{"formula": "tetragonal titanium tantalum gold carbide Ti2TaAuC", "sg": "P4/mmm", "xc": "r2SCAN meta-GGA", "electrons per atom (filled shells, C 2p)": 3.4, "band centre from the Fermi level (filled shells, C 2p) [eV]": -4.08}
{"formula": "trigonal magnesium technetium fluoride MgTcF6", "sg": "P-31c", "xc": "r2SCAN meta-GGA", "distance to the next valence band of its spin [eV]": 0.00}
{"formula": "Mg2Ni2Ge", "sg": "Immm", "xc": "r2SCAN meta-GGA", "field gradient Vzz (Mg) [×10²¹ V/m²]": 1.09, "field gradient's asymmetry (Mg)": 0.61, "quadrupole coupling size (Mg) [MHz]": 5.24, "highest NQR line (Mg) [MHz]": 1.48, "field gradient Vzz (Ni) [×10²¹ V/m²]": -4.20, "field gradient's asymmetry (Ni)": 0.39}
{"formula": "HgHfS2", "sg": "R3m", "xc": "r2SCAN+rVV10 shifted to the HSE06 gap", "calculated onset above band gap [eV]": 0.35, "onset of direct absorption at 10 per μm [eV]": 2.29, "direct absorption at 589 nm [per μm]": 7.0, "efficiency of an ideal solar cell 0.5 μm thick by direct absorption [%]": 8.3}
{"formula": "hexagonal ordered Cs2.5Li0.5Sb", "sg": "P6_3/mmc", "xc": "r2SCAN+rVV10", "mean Bader charge (Cs) [e]": 0.65, "mean Bader charge (Li) [e]": 0.84, "mean Bader charge (Sb) [e]": -2.05}
{"formula": "tetragonal rhodium germanide Rh3Ge", "sg": "I4/mcm", "xc": "r2SCAN meta-GGA", "remark": "metallic, and in good metals electrons carry most of the heat", "bulk over shear modulus": 3.01, "longitudinal sound speed [km/s]": 5.50, "transverse sound speed [km/s]": 2.64, "mean sound speed [km/s]": 2.97, "Debye temperature [K]": 367, "minimum lattice thermal conductivity [W/(m K)]": 1.0}
{"formula": "tetragonal Ti2Pd2Cu2InGa", "sg": "P-4m2", "xc": "r2SCAN meta-GGA", "mean Bader basin volume (Ti) [Å³]": 10.3, "mean Bader basin volume (Pd) [Å³]": 19.3, "mean Bader basin volume (Cu) [Å³]": 14.4, "mean Bader basin volume (In) [Å³]": 17.5, "mean Bader basin volume (Ga) [Å³]": 13.9}
{"formula": "tetragonal intermetallic YbIrIn5", "sg": "P4/mmm", "xc": "r2SCAN meta-GGA", "absorption of a small sphere in water (400 to 700 nm) [μm²/μm³]": 15, "absorption of a small sphere in water (700 to 1350 nm) [μm²/μm³]": 4.6}
{"formula": "tetragonal barium silver aluminum germanide Ba2AgAl3Ge4", "sg": "P-4m2", "xc": "r2SCAN meta-GGA", "states at the Fermi level [per eV per atom]": 0.20}
{"formula": "orthorhombic intermetallic Cr6RuRh5", "sg": "Immm", "xc": "r2SCAN meta-GGA", "largest spin moment within a sphere [μB]": 2.87}
{"formula": "orthorhombic Ag5PTe2Se4", "sg": "Amm2", "xc": "r2SCAN+rVV10", "nearest neighbours (P–Se) [Å]": 2.22, "nearest neighbours (Ag–Se) [Å]": 2.66, "nearest neighbours (Ag–Te) [Å]": 2.76}
{"formula": "orthorhombic intermetallic Y2Pt3Sn5", "sg": "Ibam", "xc": "r2SCAN meta-GGA", "energy of formation [eV/atom]": -0.70}
{"formula": "orthorhombic chromium cobalt phosphide CrCoP2", "sg": "Pmc2_1", "xc": "r2SCAN meta-GGA", "net moment [μB/atom]": 0.00}
{"formula": "monoclinic H2BOF3", "sg": "P2_1/c", "xc": "r2SCAN+rVV10", "hole mass (along b) [m_e]": 8.7, "hole mass (along c) [m_e]": 14}
{"formula": "scheelite YNbO4", "xc": "r2SCAN meta-GGA", "electrons per atom (filled shells, Y 4d)": 1.1, "band centre from the valence band top (filled shells, Y 4d) [eV]": -2.85, "electrons per atom (filled shells, Nb 4d)": 2.6, "band centre from the valence band top (filled shells, Nb 4d) [eV]": -3.36, "electrons per atom (filled shells, O 2p)": 4.9, "band centre from the valence band top (filled shells, O 2p) [eV]": -2.10}
{"formula": "alpha-CrF4", "xc": "r2SCAN+U+rVV10", "elastic constant (C11) [GPa]": 33.0, "elastic constant (C12) [GPa]": 13.1, "elastic constant (C13) [GPa]": 9.7, "elastic constant (C33) [GPa]": 307, "elastic constant (C44) [GPa]": 21.6, "elastic constant (C66) [GPa]": 18.7}
{"formula": "teepleite (Na2[B(OH)4]Cl)", "xc": "r2SCAN shifted to the HSE06 gap", "onset of direct absorption at 1 per μm [eV]": 7.42, "calculated onset above band gap [eV]": 0.73, "onset of direct absorption at 10 per μm [eV]": 8.13, "direct absorption at 589 nm [per μm]": 0.00, "efficiency of an ideal solar cell 0.5 μm thick by direct absorption [%]": 0.0}
{"formula": "CaLa4Si3O13", "sg": "P63", "xc": "r2SCAN shifted to the HSE06 gap", "onset of direct absorption at 1 per μm [eV]": 6.63, "calculated onset above band gap [eV]": 0.14, "onset of direct absorption at 10 per μm [eV]": 6.98, "direct absorption at 589 nm [per μm]": 0.00, "efficiency of an ideal solar cell 0.5 μm thick by direct absorption [%]": 0.0}
{"formula": "orthorhombic intermetallic CaPdAl", "sg": "Pnma", "xc": "r2SCAN meta-GGA", "field gradient Vzz (Ca) [×10²¹ V/m²]": 1.64, "field gradient's asymmetry (Ca)": 0.02, "quadrupole coupling size (Ca) [MHz]": 1.62, "highest NQR line (Ca) [MHz]": 0.347, "field gradient Vzz (Pd) [×10²¹ V/m²]": 7.58, "field gradient's asymmetry (Pd)": 0.70}
{"formula": "orthorhombic intermetallic Ca3AuGa2", "sg": "Cmmm", "xc": "r2SCAN meta-GGA", "states at the Fermi level per eV per atom of its element (Ca 3d)": 0.38, "states at the Fermi level per eV per atom of its element (Au 5d)": 0.041, "states at the Fermi level per eV per atom of its element (Ga 4s)": 0.049, "states at the Fermi level per eV per atom of its element (Ga 4p)": 0.55}
{"formula": "hexagonal intermetallic CaPtSn", "sg": "P-62m", "xc": "r2SCAN meta-GGA", "reflectance (450 nm) [%]": 45, "reflectance (550 nm) [%]": 56, "reflectance (633 nm) [%]": 52, "reflectance (650 nm) [%]": 53}
{"formula": "cubic sodium tin antimonide Na8SnSb4", "sg": "Fd-3m", "xc": "r2SCAN+rVV10", "energy above hull [meV/atom]": 0.0, "cohesive energy [eV/atom]": 2.33, "density [g/cm³]": 3.29, "formation energy with spin-orbit coupling [eV/atom]": -0.509}
{"formula": "Y7In3C2", "sg": "Cmmm", "xc": "r2SCAN meta-GGA", "mean interband ε2 from 800 to 2500 nm": 16}
{"formula": "monoclinic hafnium nickel nitride Hf6Ni2N", "sg": "C2/m", "xc": "r2SCAN meta-GGA", "reflectance (450 nm) [%]": 47, "reflectance (550 nm) [%]": 51, "reflectance (633 nm) [%]": 55, "reflectance (650 nm) [%]": 55}
{"formula": "orthorhombic strontium indium germanide Sr4InGe3", "sg": "Pmm2", "xc": "r2SCAN meta-GGA", "electrons per atom (filled shells, In 5s)": 1.4, "band centre from the Fermi level (filled shells, In 5s) [eV]": -5.30, "electrons per atom (filled shells, In 5p)": 2.8, "band centre from the Fermi level (filled shells, In 5p) [eV]": -1.58, "electrons per atom (filled shells, Ge 4s)": 1.6, "band centre from the Fermi level (filled shells, Ge 4s) [eV]": -8.14}
{"formula": "monoclinic calcium cerium yttrium nitride CaCeY2N4", "sg": "P2/m", "xc": "r2SCAN meta-GGA", "mean Bader charge (Ca) [e]": 1.45, "mean Bader charge (Ce) [e]": 1.96, "mean Bader charge (Y) [e]": 1.98, "mean Bader charge (N) [e]": -1.84}
{"formula": "C24H18Cl4Mn2N12", "sg": "P-1", "xc": "r2SCAN+rVV10", "elastic constant (C45) [GPa]": 0.6, "elastic constant (C46) [GPa]": 0.1, "elastic constant (C56) [GPa]": -0.9}
{"formula": "CsRb2SrBr5", "sg": "Immm", "xc": "r2SCAN+rVV10 shifted to the HSE06 gap", "refractive index at long wavelengths": 1.62, "electronic permittivity": 2.63, "refractive index at 589 nm": 1.65, "birefringence at long wavelengths": 0.013, "birefringence at 589 nm": 0.014, "Abbe number": 36}
{"formula": "RhIr2Ga8", "sg": "C2/m", "xc": "r2SCAN meta-GGA", "states at the Fermi level [per eV per atom]": 0.24}
{"formula": "trigonal intermetallic Rb3Na2TlBi2", "sg": "P3m1", "xc": "r2SCAN shifted to the HSE06 gap+SOC", "refractive index at long wavelengths": 3.84, "electronic permittivity": 14.7, "refractive index at 589 nm": 2.58, "birefringence at long wavelengths": 0.087, "birefringence at 589 nm": 0.081, "onset of direct absorption at 1 per μm [eV]": 0.57}
{"formula": "tetragonal La2O2Te", "sg": "I4/mmm", "xc": "GW (G₀W₀@r2SCAN)", "calculated band gap [eV]": 3.35}
{"formula": "monoclinic calcium copper silicide Ca3Cu4Si2", "sg": "C2/m", "xc": "r2SCAN meta-GGA", "resistivity times mean free path along worst axis [×10⁻¹⁶ Ω m²]": 73.0}